First-principles data

Sn3NbS2Se3 [P3m1]; DFT-r2SCAN; density of states within about 0.2 eV of the Fermi level: 0.317 states/eV per atom
InGa2P2Sb [Imm2], -2.25% uniaxial strain along [010]; DD-PBE0; theoretical smallest direct gap: 0.620 eV